DFT results

Within HSE06 hybrid DFT, double perovskite Ca2CrO6Sb is found to have a computed energy band gap of 3.58 eV.

Within r2SCAN+rVV10, CdCl2IK in No. 63 is found to have a hole effective mass along the a axis of 2.2 m0, a c-axis hole effective mass of 2.4 m0 and a m*h,b of 8.0 m0.